Computed values

* gas-phase dissociative ionization e⁻ + Ta(NtBu)(NMe2)2 → Ta(NtBu)(NMe2)⁺ + NMe2 + 2 e⁻: B2GP-PLYP-D3(BJ)//ωB97X-D3(BJ) (remark: not checked against measurements) 0 K thermochemical limit for the reaction 9.89 eV
* gas-phase DEA pathway from Ni(OAc)2 to the fragment anion OAc⁻ and its neutral counterpart Ni(OAc): B2GP-PLYP-D3(BJ)//ωB97X-D3(BJ) (remark: not checked against measurements; a ground state's spin is unsure) 0 K thermochemical limit for the reaction 0.59 eV
* a-InGaZnO4 obtained at a quenching rate of 270 K ps⁻¹, Ga atom (bonded to 4 O; 2.99 Å from the defect) at interstitial H (charge +1; as a hydroxyl; nearest metals Zn at 2.5 Å, Zn at 2.5 Å, In at 2.7 Å, Ga at 3.0 Å and Ga at 3.0 Å): r²SCAN (remark: not checked against measurements; a learned potential made the glass; without the cell's charged background, about 0.2 eV higher per unit of positive charge; with the core hole its sign may differ) ΔE_B(Ga 1s, initial state) with respect to the pristine-film Ga average -0.01 eV, initial-state Ga 1s core-level binding energy shift relative to the same atom in the defect-free structure 0.13 eV
* gaseous AsMe2⁻, singlet, anion of: dimethylarsenic: ωB97X-D3(BJ) charge on the As atom from Hirshfeld population analysis (HPA) -0.49 e, net Hirshfeld charge of each methyl (CH3) ligand -0.25 e
* AsH3 on unpassivated, bare Mo(110), associative (non-dissociative) adsorption at 0.89 nm⁻²: RPBE (remark: the same calculation in r2SCAN+rVV10 missed its lab check; at best metastable, as a reacted form is lower in r2SCAN+rVV10) ΔE_ads (negative means binding) -0.58 eV
* α-cristobalite SiO2(101) with 4.9 single silanols per nm², ordered monolayer of the silanetriol C11H26O3Si (O-H* + R-Si(OH)3 → O-Si(OH)2R* + H2O, R = undecyl), 2.45 molecules per nm², 1 per cell: optB88-vdW on rev-vdW-DF2 geometries (remark: not checked against measurements; the silanes aren't cross-linked) grafting energy per molecule from the vapour onto the ungrafted surface (favourable when negative) -1.97 eV
* Hf_Al substitutional defect at the 180° DW on (21-30) in wz-AlN, IDB* model, kink interval 2½ cells, step mechanism: kink motion, charge: +1, wall area per defect: 123 Å²: r2SCAN+rVV10 (remark: not checked against measurements; uncorrected for its images' field, which can attract the wall) activation energy of the single wall step that crosses the defect, taken in the easier direction 1.060 eV, harder-direction activation barrier for a domain-wall step across the defect 1.067 eV, overall migration barrier of the domain wall past the defect in the easier direction 1.558 eV, E_a for domain-wall motion past the defect (overall, hard direction) 1.558 eV
* elementary step Ta(CH3)3Cl2* → Ta(CH3)3Cl* + Cl* on the N-terminated (10-11) surface of ε-phase TaN: r2SCAN+rVV10//rev-vdW-DF2 (remark: the same calculation in rev-vdW-DF2 missed its lab check; it probably has a faster way to split) E_TS − E_IS, with the adsorbed reactant as initial state 0.23 eV, saddle-point energy with respect to the gaseous reactant -3.57 eV
* O vacancy with added 2 F near the interface of SiO2 on the polar faces of GaN, 0.7 Å deep in a-SiO2 on Ga-face GaN (0001), interface 1: HSE (remark: one site in one model; not checked against measurements) binding energy (positive if bound) relative to 2 separate atoms of interstitial F 4.2 Å into the amorphous SiO2 (Fermi level at the VBM of GaN) 2.57 eV, binding energy (positive if bound) relative to 2 separate atoms of interstitial F 4.2 Å into the amorphous SiO2 (Fermi level at mid-gap of GaN) 5.32 eV, binding energy (positive if bound) relative to 2 separate atoms of interstitial F 4.2 Å into the amorphous SiO2 (Fermi level at the CBM of GaN) 2.42 eV
* gas-phase dissociative ionization e⁻ + Ni(MeCp)(allyl) → Ni(allyl) + MeCp⁺ + 2 e⁻: ωB97M-V//ωB97X-D3(BJ) (remark: not checked against measurements; a ground state's spin is unsure) 0 K thermochemical limit for the reaction 11.69 eV
* reactant complex (RC) for the ligand-exchange reaction WO2Cl2 + Al(CH3)3 → WO2(CH3)Cl + Al(CH3)2Cl in the gas phase, singlet state: PBE0-D3(BJ)//ωB97X-D3(BJ) (remark: not checked against measurements) enthalpy relative to the separated reactants at 298 K -63.7 kJ/mol
* β-Si3N4(0001) with 6.0 OH and 6.0 NH per nm², reaction O-H* + Hf(MeCp)2Me2 → O-Hf(MeCp)2Me* + CH4 (Hf(MeCp)2Me2 = dimethylbis(methylcyclopentadienyl)hafnium), 1.50 nm² cell: r2SCAN+rVV10 (remark: the slab has a lower form) length of the new Hf-O bond in the product 2.04 Å